{"compound": "trigonal Cu₂ThBr₆", "space_group": "P3̄1m", "method": "r2SCAN+D3(BJ)", "formation energy per atom [eV per atom]": -1.35}
{"compound": "orthorhombic Rb₃K₃Hg₃Te₂Se", "space_group": "Imm2", "method": "PET-OMAD-S+D3(BJ) (machine-learned potential)", "formation energy per atom [eV per atom]": -0.75}